Calculated properties

rhombohedral CuGeAsSe (No. 160); DFT-r2SCAN; shear modulus of elasticity 32 GPa; tensile modulus 83 GPa
Ba8RuNb7O28 (P1); DFT-r2SCAN; shear modulus of elasticity 19 GPa; tensile modulus 52 GPa
columbite-type NiNb₂O₆; r2SCAN+U; shear modulus of elasticity 76 GPa; tensile modulus 199 GPa
KNdGeS4 (P21); DFT-r2SCAN; shear modulus of elasticity 14 GPa; tensile modulus 35 GPa